Computed values

| Formula | Symmetry | Functional | Remark | Energy of formation [eV/atom] |
|---|---|---|---|---|
| monoclinic Pb$_{3}$ZrTi$_{2}$O$_{9}$ | Cm | DFT (PBEsol) | - | -2.43 |
| CHf3O8 | R3m | DFT (PBEsol) | doubtful | -2.57 |